Calculated properties

| Formula | Space group | Functional | Remark | Result |
|---|---|---|---|---|
| tetragonal Hf<sub>4</sub>N<sub>5</sub> | I4/m | LDA | - | density 11.99 g/cm³; energy above competing phases 31 meV/atom; states at Fermi level 0.16 per eV per atom |
| rhombohedral Sb<sub>2</sub>SiTe<sub>4</sub> | R-3m | r²SCAN | - | magnetic moment 0.00 μB per atom |
| trigonal GeSiO<sub>4</sub> | P3<sub>1</sub>21 | r²SCAN | with most of the surface rearranged | mean surface energy of the equilibrium shape 1.017 J/m²; flatness of the equilibrium shape 1.1; elongation of the equilibrium shape 1; formation energy of a 5 nm particle -2.255 eV per atom |
| CdZnSe2 | P-4m2 | r²SCAN+rVV10, without spin-orbit coupling, averaged at 300 K, over all directions | - | mean hole mass 0.62 mₑ |